Relaxed structures from a DFT study of these cases:
- W on Ga's site with added H near the interface of amorphous HfO2 on amorphous InGaZnO4
- W on Ga's site near the interface of amorphous HfO2 on amorphous InGaZnO4

They can include metastable forms and reference structures, such as a clean host or a free molecule. Learned potentials proposed many of the starting structures, and made any amorphous part.

A periodic cell (Ga19HHf40In20O160WZn20, charge +4), relaxed in r2SCAN:
261
Lattice="11 0 0 0 11 0 0 0 26.3517" pbc="T T T"
O 7.836 1.109 0.056
O 5.991 8.452 0.133
In 1.667 9.344 0.296
O 4.381 5.74 0.424
O 5.136 0.169 0.498
Ga 0.78 4.377 0.743
O 3.398 8.3 0.667
In 9.501 2.194 0.915
O 10.281 5.61 0.865
Zn 5.191 2.12 1.022
O 0.148 7.985 1.167
O 7.578 9.828 1.537
O 7.127 5.475 1.639
Zn 6.902 7.522 1.612
In 4.837 9.606 1.83
In 1.849 1.073 1.94
In 9.649 9.597 1.911
O 0.718 10.304 1.933
Zn 7.22 0.663 2.041
O 0.681 2.861 1.998
O 1.77 5.403 2.01
O 3.61 2.21 2.216
Ga 8.928 5.529 2.217
In 3.584 6.627 2.164
O 8.726 7.498 2.276
O 6.574 2.496 2.366
Ga 0.619 6.83 2.535
O 9.244 0.846 2.599
O 9.169 3.687 2.658
O 5.274 7.771 2.812
Zn 2.903 3.828 2.92
Zn 6.141 4.304 2.884
O 3.217 10.469 2.867
O 1.993 7.857 3.15
O 5.832 10.915 3.369
O 4.458 4.972 3.486
O 10.39 5.973 3.637
Ga 1.694 9.634 3.632
Zn 4.231 0.999 3.715
Zn 8.053 2.5 3.837
In 0.06 3.916 3.795
O 1.266 0.567 4.139
O 10.228 9.311 4.062
In 10.183 0.501 4.509
O 7.557 5.97 4.452
In 8.961 7.591 4.469
O 1.948 3.984 4.613
In 5.609 7.186 4.78
Ga 6.826 10.39 4.792
O 6.719 3.277 5.048
O 7.168 8.638 5.004
O 8.15 0.707 5.169
O 10.192 2.649 5.172
O 3.492 6.766 5.173
O 3.713 1.784 5.395
In 3.639 4.723 5.583
O 1.932 9.298 5.586
Ga 7.234 4.827 5.858
In 2.017 0.691 6.134
Zn 5.412 2.175 6.067
Zn 0.048 9.024 6.207
O 5.965 0.128 6.265
O 5.615 5.605 6.311
O 9.911 7.508 6.388
Ga 2.916 7.95 6.411
O 10.908 10.932 6.438
O 4.727 8.467 6.766
Ga 10.631 3.023 6.915
Ga 7.75 0.981 7.022
O 0.08 4.761 7.292
O 8.328 4.905 7.346
Ga 4.911 10.165 7.417
Ga 9.764 6.082 7.497
O 3.375 4.191 7.603
O 1.022 1.965 7.673
O 6.483 2.246 7.694
Zn 5.647 6.958 7.704
O 3.191 10.792 7.707
O 9.185 2.181 7.758
Zn 1.769 5.272 8.019
O 2.175 7.248 7.973
O 8.477 10.61 8.026
In 10.408 0.405 8.43
O 7.207 7.275 8.755
O 0.682 9.648 8.76
In 7.801 3.449 8.9
O 5.801 10.467 8.965
Zn 2.088 2.242 9.219
O 4.585 6.333 9.17
O 10.232 6.639 9.222
In 7.516 9.223 9.205
Zn 5.531 1.341 9.295
Ga 4.281 4.44 9.281
Ga 2.45 10.062 9.253
O 4.045 2.552 9.748
Ga 2.962 7.103 9.795
Ga 10.911 8.317 9.769
O 6.153 4.447 9.978
O 2.45 5.212 9.959
O 3.706 8.894 10.008
O 2.254 0.467 10.363
O 10.162 1.057 10.379
O 7.033 1.93 10.352
O 9.323 9.095 10.407
O 9.003 3.985 10.565
In 6.339 6.51 10.594
Ga 9.684 5.691 10.721
O 1.372 7.764 10.769
O 1.47 2.716 11.041
O 6.379 8.732 11.074
In 8.368 0.678 11.254
Zn 0.664 0.52 11.5
O 4.88 0.041 11.631
Ga 1.813 4.42 11.576
O 8.299 6.54 11.588
In 3.458 1.835 11.672
Zn 6.873 3.445 11.7
O 4.522 7.005 11.692
W 4.705 9.264 11.725
O 0.084 5.172 11.826
O 3.595 4.172 12.218
In 10.015 3.21 12.35
In 9.005 8.522 12.415
O 0.271 9.836 12.462
Ga 1.368 8.285 12.609
O 3.02 9.282 12.561
O 8.115 2.207 12.782
O 8.208 10.507 12.901
Ga 3.936 5.828 12.96
O 6.416 4.683 13.093
O 10.914 1.506 13.164
O 10.722 7.475 13.259
O 2.27 6.717 13.445
O 2.852 1.09 13.48
O 5.278 8.882 13.511
O 1.263 3.948 13.593
Zn 7.947 5.897 13.604
H 6.198 8.498 13.618
O 9.504 4.586 13.931
O 7.749 7.805 13.907
Zn 10.589 10.677 13.989
Hf 0.35 5.751 14.095
Zn 3.219 10.328 14.302
Hf 7.562 0.995 14.43
Hf 1.442 2.167 14.441
O 5.799 2.159 14.744
O 4.442 5.785 14.778
Hf 5.798 4.271 15.02
O 2.042 8.908 15.1
Zn 8.002 9.035 15.291
O 9.201 10.737 15.327
O 6.67 10.503 15.416
O 0.82 0.297 15.619
Hf 3.079 7.241 15.623
O 8.508 2.264 15.675
O 7.368 5.257 15.719
O 1.687 5.774 15.819
O 10.205 6.008 15.81
O 2.814 2.693 15.859
O 0.058 2.776 15.862
O 4.124 10.779 15.946
Hf 9.322 4.181 16.074
Hf 4.562 1.695 16.435
Hf 10.056 1.143 16.602
O 5.359 3.596 16.891
O 4.47 8.09 16.893
Hf 1.085 9.636 16.872
O 7.329 8.26 16.999
Hf 5.637 9.766 17.011
O 10.534 8.233 17.128
Hf 0.446 6.387 17.437
O 2.067 7.771 17.384
Hf 1.812 3.423 17.522
O 10.916 4.331 17.568
Hf 7.177 6.128 17.781
O 5.673 0.824 17.854
O 8.501 4.658 17.865
O 10.451 10.611 17.901
O 2.358 10.337 18.203
O 9.39 2.026 18.294
O 3.519 2.379 18.305
Hf 8.957 8.872 18.292
O 2.08 5.198 18.518
O 1.06 2.015 18.636
O 7.88 10.533 18.616
O 5.844 5.3 18.861
Hf 3.346 8.508 19.019
O 5.171 9.566 19.009
Hf 5.25 3.375 19.07
O 8.213 7.177 19.143
Hf 9.941 3.836 19.328
O 10.614 6.123 19.34
Hf 9.594 0.511 19.721
Hf 2.562 0.888 19.668
O 1.42 8.019 19.771
Hf 6.223 0.197 19.92
O 6.813 2.561 20.022
O 9.839 9.15 20.074
O 3.716 6.92 20.209
O 4.54 1.282 20.39
Hf 1.508 5.987 20.359
O 8.599 4.779 20.45
O 0.5 0.265 20.609
O 2.982 9.935 20.627
O 4.327 3.959 20.742
O 0.498 4.135 20.704
O 9.694 2.295 20.788
O 8.037 0.26 21.024
Hf 9.258 6.65 20.95
Hf 0.654 9.256 21.195
O 2.292 2.089 21.339
O 5.934 9.954 21.599
Hf 7.492 3.581 21.691
Hf 4.445 5.765 21.803
O 0.092 7.099 21.79
O 7.918 7.857 21.842
Hf 0.406 2.358 21.877
O 6.432 5.293 22.103
O 2.359 5.859 22.168
Hf 4.103 2.396 22.322
Hf 4.062 9.435 22.392
Hf 7.882 9.799 22.454
O 10.05 9.596 22.636
O 2.031 8.749 22.662
O 6.12 2.471 22.823
O 8.876 5.612 22.809
O 3.957 0.354 22.904
O 4.905 7.502 22.933
O 8.639 2.94 23.246
O 4.066 4.302 23.233
O 0.572 0.873 23.462
O 0.362 3.459 23.54
Hf 7.21 6.747 23.497
Hf 1.419 7.021 23.533
O 8.468 0.125 24.057
O 7.156 8.762 24.116
O 3.207 2.2 24.338
Hf 9.617 4.449 24.367
Hf 10.365 10.475 24.447
O 6.069 0.363 24.58
Hf 7.258 2.043 24.578
O 10.995 6.065 24.631
O 3.927 9.38 24.555
O 2.895 6.411 24.745
O 5.795 5.928 24.779
O 0.548 8.667 24.946
Hf 4.082 0.365 24.976
Hf 1.144 2.11 25.019
Hf 3.904 4.391 25.223
O 8.413 6.377 25.2
Hf 4.522 7.503 25.315
O 8.146 3.664 25.596
O 5.49 3.117 25.718
Hf 7.228 10.066 25.8
O 10.665 3.366 25.925
Hf 10.058 7.306 25.915
O 9.234 9.284 25.923
O 10.765 0.833 25.96
O 2.179 3.75 26.046
O 2.33 0.43 26.172
Zn 6.763 4.92 26.183

A periodic cell (Ga19HHf40In20O160WZn20, charge +4), relaxed in r2SCAN:
261
Lattice="11 0 0 0 11 0 0 0 26.3517" pbc="T T T"
O 7.871 1.109 0.064
O 6.003 8.462 0.118
In 1.68 9.358 0.284
O 4.38 5.761 0.432
O 5.151 0.181 0.516
O 3.405 8.314 0.677
Ga 0.782 4.38 0.752
In 9.537 2.169 0.938
O 10.292 5.616 0.852
Zn 5.194 2.128 1.041
O 0.155 7.993 1.163
O 7.589 9.819 1.532
O 7.139 5.479 1.626
Zn 6.911 7.528 1.598
In 4.839 9.608 1.829
In 1.864 1.074 1.948
In 9.658 9.596 1.9
O 0.729 10.307 1.928
Zn 7.228 0.661 2.03
O 0.686 2.86 2.009
O 1.772 5.402 2.023
O 3.615 2.211 2.233
Ga 8.939 5.524 2.197
In 3.59 6.633 2.18
O 8.732 7.491 2.275
O 6.583 2.489 2.396
Ga 0.621 6.834 2.529
O 9.253 0.819 2.594
O 9.172 3.686 2.658
Zn 6.147 4.309 2.847
O 5.292 7.772 2.812
Zn 2.893 3.83 2.918
O 3.224 10.471 2.884
O 1.992 7.859 3.151
O 5.839 10.913 3.357
O 4.471 4.944 3.471
O 10.394 5.973 3.633
Ga 1.684 9.638 3.616
Zn 4.249 1.003 3.72
In 0.063 3.92 3.804
Zn 8.044 2.521 3.863
O 1.259 0.579 4.131
O 10.24 9.305 4.053
In 10.174 0.488 4.497
O 7.553 5.97 4.474
In 8.968 7.588 4.459
O 1.951 3.984 4.628
In 5.637 7.194 4.787
Ga 6.828 10.391 4.777
O 7.184 8.646 5.012
O 10.161 2.637 5.146
O 6.714 3.266 5.102
O 3.517 6.743 5.101
O 8.144 0.705 5.168
O 3.711 1.796 5.394
In 3.684 4.699 5.559
O 1.919 9.297 5.562
Ga 7.218 4.83 5.88
In 2.01 0.71 6.113
Zn 5.394 2.175 6.11
O 5.944 0.118 6.243
Zn 0.05 9.022 6.223
O 5.607 5.625 6.334
Ga 2.903 7.925 6.313
O 9.9 7.508 6.388
O 10.906 10.939 6.424
O 4.695 8.438 6.758
Ga 10.591 2.992 6.89
Ga 7.727 0.96 7.017
O 0.065 4.731 7.199
O 8.316 4.888 7.363
Ga 4.883 10.148 7.382
Ga 9.766 6.048 7.452
O 3.447 4.158 7.595
O 1.003 1.969 7.661
O 6.47 2.203 7.734
O 3.169 10.793 7.684
O 9.167 2.158 7.76
Zn 5.537 6.923 7.77
O 2.139 7.164 7.836
Zn 1.777 5.149 7.898
O 8.471 10.583 8.002
In 10.393 0.387 8.412
O 0.643 9.584 8.682
O 7.107 7.279 8.801
In 7.784 3.424 8.914
O 5.78 10.438 8.92
Zn 2.076 2.236 9.197
O 10.192 6.582 9.184
In 7.486 9.22 9.182
Ga 2.417 10.009 9.194
Zn 5.518 1.29 9.335
O 4.535 6.31 9.304
Ga 4.263 4.409 9.352
Ga 2.821 7.069 9.628
Ga 10.823 8.278 9.691
O 4.026 2.507 9.767
O 2.344 5.179 9.841
O 3.635 8.806 9.944
O 6.164 4.437 9.984
O 2.14 0.403 10.31
O 10.127 1.008 10.375
O 7.011 1.904 10.407
O 9.287 9.065 10.396
O 9.019 3.917 10.573
In 6.378 6.49 10.639
Ga 9.715 5.621 10.703
O 1.275 7.701 10.693
O 1.526 2.704 11.032
O 6.436 8.904 11.15
In 8.351 0.619 11.272
Zn 0.598 0.372 11.469
Ga 1.862 4.425 11.525
O 4.756 10.978 11.484
In 3.38 1.691 11.64
O 8.347 6.507 11.552
Zn 6.885 3.399 11.716
O 0.119 5.099 11.807
W 4.466 9.23 11.814
H 6.947 9.471 11.824
O 4.729 7.181 11.859
O 3.675 4.36 12.033
In 10.095 3.142 12.327
O 2.761 9.336 12.365
Ga 1.286 8.186 12.535
In 9.144 8.466 12.466
O 0.071 9.724 12.469
O 8.221 2.098 12.814
O 7.849 10.315 12.777
Ga 3.957 5.902 12.959
O 0.087 1.46 13.085
O 6.473 4.619 13.104
O 10.777 7.35 13.266
O 2.308 6.753 13.408
O 2.979 1.055 13.555
O 1.429 3.925 13.573
Zn 8.022 5.803 13.562
O 4.972 9.208 13.596
O 9.582 4.528 13.908
O 7.951 7.663 13.931
Zn 10.732 10.694 14.043
Hf 0.444 5.67 14.117
Zn 6.821 9.001 14.364
Hf 7.564 1.07 14.495
Hf 1.521 2.155 14.467
Zn 3.489 10.401 14.524
O 4.512 5.879 14.748
O 5.793 2.216 14.827
O 9.216 0.018 15.132
Hf 5.814 4.317 15.064
O 2.208 8.995 15.127
O 6.666 10.527 15.453
O 0.851 0.304 15.625
O 0.02 2.784 15.743
O 7.415 5.243 15.739
Hf 3.164 7.301 15.671
O 8.413 2.361 15.768
O 1.778 5.806 15.813
O 10.288 5.986 15.792
O 2.824 2.672 15.928
Hf 9.342 4.205 16.068
O 4.251 10.828 16.246
Hf 4.626 1.754 16.548
Hf 10.035 1.194 16.554
O 5.254 3.778 16.918
Hf 1.09 9.641 16.875
O 4.542 8.095 16.982
O 7.27 8.104 17.038
O 10.583 8.211 17.119
Hf 5.888 9.677 17.172
Hf 0.497 6.378 17.427
O 2.101 7.797 17.387
Hf 1.883 3.431 17.598
O 10.98 4.299 17.551
Hf 7.198 6.09 17.82
O 10.369 10.607 17.801
O 8.57 4.654 17.881
O 5.841 1.303 18.048
Hf 8.932 8.832 18.189
O 9.372 1.992 18.299
O 2.258 10.354 18.264
O 3.514 2.391 18.391
O 7.618 10.357 18.438
O 2.13 5.229 18.536
O 1.04 2.037 18.682
O 5.94 5.259 18.992
Hf 3.359 8.562 19.018
O 5.054 9.806 19.006
Hf 5.324 3.333 19.11
O 8.279 7.163 19.154
Hf 9.986 3.789 19.309
O 10.652 6.112 19.325
Hf 9.734 0.484 19.701
Hf 2.582 0.896 19.727
O 1.452 8.007 19.775
Hf 6.271 0.32 19.938
O 9.871 9.24 19.966
O 6.858 2.571 20.186
O 3.807 7.009 20.215
O 8.654 4.741 20.442
Hf 1.515 5.985 20.36
O 4.553 1.314 20.47
O 0.571 0.261 20.621
O 0.52 4.154 20.724
O 2.975 9.952 20.662
O 9.781 2.256 20.773
O 4.346 3.959 20.767
O 8.121 0.199 20.902
Hf 9.28 6.607 20.935
Hf 0.684 9.245 21.183
O 2.309 2.111 21.381
O 5.973 10 21.61
Hf 7.539 3.661 21.77
Hf 4.473 5.789 21.771
O 0.095 7.106 21.782
O 7.978 7.851 21.843
Hf 0.43 2.392 21.915
O 6.442 5.35 22.11
O 2.392 5.896 22.154
Hf 4.136 2.432 22.344
Hf 4.092 9.457 22.401
Hf 7.913 9.797 22.412
O 10.085 9.615 22.604
O 2.047 8.759 22.668
O 8.85 5.546 22.801
O 3.982 0.373 22.927
O 6.157 2.531 22.899
O 4.926 7.523 22.956
O 8.728 2.905 23.249
O 4.082 4.341 23.244
O 0.594 0.893 23.474
Hf 7.217 6.77 23.511
Hf 1.44 7.032 23.528
O 0.41 3.492 23.575
O 8.488 0.14 24.023
O 7.191 8.787 24.096
O 3.234 2.226 24.365
Hf 9.64 4.453 24.383
Hf 10.383 10.486 24.427
O 6.093 0.376 24.601
Hf 7.322 2.027 24.57
O 0.005 6.08 24.616
O 3.937 9.398 24.566
O 5.813 5.95 24.795
O 2.892 6.424 24.757
O 0.561 8.68 24.938
Hf 4.106 0.382 24.988
Hf 1.168 2.114 25.039
Hf 3.905 4.399 25.229
O 8.438 6.406 25.183
Hf 4.525 7.51 25.317
O 8.14 3.684 25.565
O 5.486 3.155 25.771
Hf 7.244 10.064 25.792
O 10.666 3.353 25.942
Hf 10.076 7.323 25.9
O 9.251 9.297 25.91
O 10.788 0.819 25.961
O 2.182 3.759 26.064
O 2.349 0.446 26.181
Zn 6.735 4.89 26.186

A periodic cell (Ga19HHf40In20O160WZn20, charge +4), relaxed in r2SCAN:
261
Lattice="11 0 0 0 11 0 0 0 26.3517" pbc="T T T"
O 7.801 1.111 0.065
O 5.957 8.463 0.144
In 1.644 9.359 0.285
O 4.358 5.744 0.432
O 5.103 0.179 0.504
Ga 0.763 4.385 0.746
O 3.366 8.308 0.674
In 9.471 2.202 0.901
O 10.266 5.623 0.862
Zn 5.169 2.121 1.031
O 0.121 7.994 1.174
O 7.554 9.827 1.545
O 7.099 5.489 1.647
Zn 6.866 7.535 1.629
In 4.81 9.61 1.832
In 1.831 1.086 1.938
In 9.625 9.599 1.908
O 0.695 10.312 1.93
O 0.654 2.865 1.992
O 1.743 5.412 2.025
Zn 7.201 0.668 2.051
O 3.591 2.223 2.232
Ga 8.908 5.532 2.194
In 3.558 6.634 2.164
O 8.69 7.495 2.296
O 6.547 2.503 2.384
Ga 0.59 6.841 2.546
O 9.224 0.847 2.587
O 9.138 3.695 2.641
O 5.237 7.773 2.839
Zn 2.886 3.846 2.929
Zn 6.103 4.312 2.869
O 3.198 10.482 2.872
O 1.964 7.863 3.175
O 5.806 10.922 3.367
O 4.44 4.975 3.515
O 10.355 5.975 3.639
Ga 1.67 9.649 3.615
Zn 4.212 1.015 3.727
Zn 8.032 2.52 3.844
In 0.025 3.917 3.779
O 1.246 0.572 4.133
O 10.199 9.301 4.071
In 10.16 0.5 4.492
O 7.49 5.952 4.518
In 8.906 7.577 4.475
O 1.905 3.949 4.61
In 5.562 7.123 4.802
Ga 6.788 10.365 4.784
O 7.111 8.612 5.013
O 10.126 2.648 5.137
O 6.708 3.231 5.099
O 8.125 0.671 5.156
O 3.441 6.707 5.194
O 3.693 1.786 5.428
In 3.575 4.65 5.638
O 1.921 9.323 5.589
Ga 7.169 4.79 5.912
In 2.002 0.651 6.134
Zn 5.411 2.126 6.103
Zn 10.994 9.037 6.182
O 5.923 0.096 6.257
O 5.531 5.537 6.373
O 9.857 7.515 6.399
Ga 2.89 7.951 6.369
O 10.895 10.941 6.425
O 4.691 8.404 6.812
Ga 10.615 3.011 6.869
Ga 7.778 0.953 7.001
O 0.033 4.762 7.215
O 8.275 4.885 7.391
Ga 4.907 10.113 7.426
Ga 9.711 6.062 7.477
O 1.006 1.955 7.638
O 6.518 2.183 7.724
O 9.195 2.165 7.748
O 3.218 4.132 7.663
Zn 5.524 6.847 7.8
O 3.207 10.813 7.779
O 2.154 7.28 7.945
Zn 1.694 5.329 7.979
O 8.541 10.573 7.963
In 10.432 0.442 8.438
O 0.668 9.648 8.725
Zn 2.328 2.721 8.808
O 7.152 7.242 8.756
In 7.815 3.392 8.941
O 5.876 10.389 8.923
In 7.605 9.176 9.116
O 10.247 6.617 9.19
Zn 5.601 1.252 9.3
Ga 2.444 9.993 9.253
O 4.568 6.271 9.379
O 4.156 2.512 9.724
Ga 2.877 7.106 9.727
Ga 10.888 8.312 9.734
Ga 4.328 4.451 9.834
O 2.28 5.284 9.907
O 3.735 8.815 10.014
O 6.266 4.437 10.119
O 10.019 1.02 10.408
O 7.039 1.873 10.431
O 9.336 9.078 10.428
O 9.081 3.934 10.526
In 6.507 6.496 10.646
O 2.162 0.057 10.69
O 1.65 2.688 10.731
Ga 9.778 5.63 10.698
O 1.338 7.797 10.76
O 6.567 8.856 11.083
In 8.263 0.523 11.351
O 4.847 10.976 11.399
Zn 0.464 0.403 11.473
In 3.361 1.619 11.478
Ga 1.846 4.346 11.497
O 8.429 6.516 11.576
W 4.895 9.209 11.699
Zn 6.878 3.344 11.786
O 3.796 4.413 11.795
O 0.121 5.039 11.827
H 2.53 10.058 11.797
O 4.858 7.139 11.898
In 9.996 3.138 12.32
In 9.207 8.491 12.509
O 2.89 9.385 12.463
Ga 1.386 8.212 12.64
O 0.129 9.731 12.561
O 8.193 2.109 12.844
Ga 4.038 5.867 12.94
O 8.12 10.398 13.036
O 0.125 1.55 13.075
O 6.5 4.614 13.146
O 10.863 7.31 13.266
O 3.071 1.09 13.442
O 1.636 3.947 13.438
O 2.401 6.723 13.429
O 5.139 9.26 13.502
Zn 8.042 5.821 13.572
O 9.614 4.535 13.919
O 8.011 7.668 13.957
Hf 0.487 5.618 14.093
Zn 10.772 10.751 14.095
Zn 3.439 10.313 14.34
Hf 1.655 2.172 14.385
Zn 6.951 9.078 14.368
Hf 7.761 1.052 14.608
O 4.507 5.772 14.753
O 5.936 2.192 14.87
Hf 5.87 4.277 15.096
O 2.146 8.897 15.079
O 9.418 0.099 15.343
O 6.791 10.552 15.527
O 1.026 0.347 15.604
O 0.277 2.929 15.728
O 7.428 5.296 15.749
Hf 3.149 7.23 15.653
O 8.63 2.42 15.815
O 2.987 2.757 15.799
O 1.802 5.686 15.85
O 10.347 6.025 15.77
O 4.238 10.784 16.033
Hf 9.342 4.293 16.093
Hf 4.659 1.692 16.474
Hf 10.32 1.336 16.709
Hf 1.114 9.637 16.836
O 4.521 8.105 16.905
O 5.394 3.666 16.963
O 7.252 8.207 17.079
O 10.595 8.226 17.129
Hf 5.79 9.743 17.14
Hf 1.873 3.482 17.399
Hf 0.489 6.387 17.448
O 2.102 7.762 17.369
O 10.924 4.3 17.587
Hf 7.161 6.175 17.832
O 10.451 10.626 17.842
O 5.734 0.906 17.941
O 8.535 4.735 17.9
Hf 8.943 8.884 18.174
O 2.357 10.309 18.197
O 1.069 1.892 18.272
O 3.505 2.43 18.312
O 9.389 2.027 18.362
O 2.094 5.21 18.519
O 7.799 10.485 18.602
O 5.854 5.337 18.96
Hf 3.343 8.522 19.017
Hf 5.244 3.411 19.099
O 8.265 7.21 19.15
O 5.133 9.612 19.063
Hf 9.913 3.852 19.346
O 10.627 6.114 19.343
Hf 2.534 0.902 19.611
Hf 9.565 0.476 19.715
O 1.415 8.009 19.752
Hf 6.206 0.248 19.959
O 9.842 9.208 20.002
O 6.792 2.581 20.073
O 3.71 6.947 20.23
O 4.501 1.299 20.397
Hf 1.506 5.976 20.354
O 0.5 0.307 20.544
O 8.588 4.799 20.48
O 2.933 9.96 20.621
O 0.507 4.104 20.672
O 9.675 2.287 20.816
O 4.282 3.979 20.761
Hf 9.251 6.674 20.942
O 8.018 0.263 21.026
Hf 0.645 9.274 21.146
O 2.261 2.098 21.285
O 5.908 9.977 21.635
Hf 7.474 3.606 21.72
Hf 4.428 5.783 21.811
O 0.077 7.121 21.779
Hf 0.384 2.35 21.875
O 7.908 7.87 21.851
O 6.409 5.311 22.125
O 2.337 5.866 22.174
Hf 4.063 2.411 22.311
Hf 4.024 9.454 22.39
Hf 7.85 9.809 22.46
O 2 8.767 22.649
O 10.036 9.63 22.601
O 6.082 2.486 22.836
O 8.855 5.621 22.824
O 3.917 0.37 22.906
O 4.871 7.521 22.954
O 4.04 4.317 23.242
O 8.601 2.949 23.278
O 0.565 0.875 23.454
O 0.329 3.463 23.537
Hf 7.197 6.756 23.505
Hf 1.396 7.04 23.522
O 8.442 0.124 24.063
O 7.138 8.765 24.129
O 3.174 2.214 24.334
Hf 9.593 4.457 24.379
Hf 10.344 10.483 24.427
O 6.042 0.365 24.584
Hf 7.213 2.058 24.594
O 10.973 6.08 24.624
O 3.888 9.398 24.56
O 5.775 5.942 24.787
O 2.866 6.427 24.753
O 0.524 8.681 24.941
Hf 4.054 0.382 24.975
Hf 1.118 2.124 25.014
Hf 3.881 4.402 25.225
O 8.393 6.383 25.218
Hf 4.495 7.518 25.307
O 8.127 3.668 25.628
O 5.464 3.117 25.721
Hf 7.206 10.072 25.803
O 10.734 0.844 25.942
O 10.649 3.38 25.927
Hf 10.042 7.318 25.909
O 9.215 9.291 25.927
O 2.16 3.757 26.053
O 2.303 0.447 26.175
Zn 6.746 4.94 26.184
